DFT results

When 10H-carborundum in P3m1, trigonal (biaxially strained by +1% in the (10-10) plane) is calculated with HSE06+BSE, the refractive index at λ = 589 nm from the Bethe–Salpeter equation is 2.655. Experimentally, unstrained SiC (phase not stated) has a refractive index of 2.67 (infrared).
When Ga3Ge2O14SbSr3 in P321, trigonal (ε_biax = +3% in the (0001) plane, all other strains zero) is calculated with G0W0+BSE, the refractive index at λ = 589 nm from the Bethe–Salpeter equation is 1.854.